DFT results

| Compound | System | Method | Remark | Result |
|---|---|---|---|---|
| amorphous 2:1:3 indium-gallium-zinc oxide | Ga atom (bonded to 4 O at 1.84 to 1.88 Å), quenched, defect-free, sample ID 6 | r2SCAN with semicore states | such values missed their lab check; a learned potential made the glass | ⁷¹Ga quadrupolar coupling constant C_Q 9.7 MHz |
| amorphous In-Ga-Zn oxide (In:Ga:Zn = 2:3:1) | Ga atom (bonded to 4 O at 1.82 to 1.86 Å), defect-free, quenched sample 4 | LAK on r2SCAN geometries | such values missed their lab check; a learned potential made the glass | ⁷¹Ga quadrupolar coupling constant C_Q -4.5 MHz |
| amorphous 1:3:6 indium-gallium-zinc oxide | Ga atom (bonded to 4 O; 3.39 Å from the defect) at an O vacancy holding one H (charge -1; as H on metal; the missing O was bonded to 1 Ga and 3 Zn; nearest metals Zn at 1.9 Å, Zn at 2.0 Å, Ga at 2.1 Å, Zn at 2.7 Å and Ga at 2.8 Å) | LAK on r2SCAN geometries | such values missed their lab check; a learned potential made the glass; metals trap two of the electrons, and in HSE06 such forms are almost never as stable as charge +1 | ⁷¹Ga quadrupolar coupling constant C_Q 5.7 MHz |
| amorphous In-Ga oxide (In:Ga = 2:1) | Ga atom (bonded to 4 O; 3.27 Å from the defect) at an O vacancy holding one H (charge -1; as H on metal; the missing O was bonded to 3 In and 1 Ga; nearest metals In at 1.9 Å, Ga at 2.1 Å, In at 2.1 Å, In at 2.6 Å and In at 3.3 Å) | r2SCAN | such values missed their lab check; a learned potential made the glass; the structure isn't a minimum in HSE06; it may ionize in a larger cell; metals trap two of the electrons, and in HSE06 such forms are almost never as stable as charge +1 | ⁷¹Ga quadrupolar coupling constant C_Q 15.5 MHz; η (EFG) 0.44 |
| amorphous Ga-Zn oxide (Ga:Zn = 1:1) | Ga atom (bonded to 4 O; 2.50 Å from the defect) at an O vacancy (charge +2; the missing O was bonded to 2 Ga and 1 Zn; nearest metals Zn at 2.1 Å, Ga at 2.1 Å, Ga at 2.5 Å, Ga at 3.1 Å and Ga at 3.7 Å) | HSE06 on r2SCAN geometries | such values missed their lab check; a learned potential made the glass; includes a lasting rearrangement of the glass | ⁷¹Ga quadrupolar coupling constant C_Q 51.0 MHz |
| amorphous In-Ga oxide (In:Ga = 1:5) | Ga atom (bonded to 4 O; 3.41 Å from the defect) at an O vacancy holding one H (charge -1; as H on metal; the missing O was bonded to 1 In and 2 Ga; nearest metals Ga at 1.8 Å, In at 2.1 Å, Ga at 2.1 Å, Ga at 3.4 Å and Ga at 3.6 Å) | HSE06 on r2SCAN geometries | such values missed their lab check; a learned potential made the glass; metals trap two of the electrons, and in HSE06 such forms are almost never as stable as charge +1 | ⁷¹Ga quadrupolar coupling constant C_Q -22.5 MHz |
| amorphous Ga2O3 | Ga atom (bonded to 4 O; 3.27 Å from the defect) at an O vacancy holding one H (charge +1; as H on metal; the missing O was bonded to 3 Ga; nearest metals Ga at 2.0 Å, Ga at 2.0 Å, Ga at 2.2 Å, Ga at 3.1 Å and Ga at 3.3 Å) | r2SCAN | such values missed their lab check; a learned potential made the glass | ⁷¹Ga quadrupolar coupling constant C_Q 16.7 MHz; η (EFG) 0.69 |
| amorphous oxide of Ga and Zn in the atomic ratio 5:1 | Ga atom (bonded to 4 O; 3.37 Å from the defect) at interstitial H (charge -1; as H on metal; nearest metals Ga at 1.5 Å, Ga at 2.5 Å, Ga at 2.8 Å, Ga at 2.9 Å and Ga at 2.9 Å) | r2SCAN | such values missed their lab check; a learned potential made the glass; usually not the lowest form at this charge; includes a lasting rearrangement of the glass | ⁷¹Ga quadrupolar coupling constant C_Q 19.9 MHz; η (EFG) 0.83 |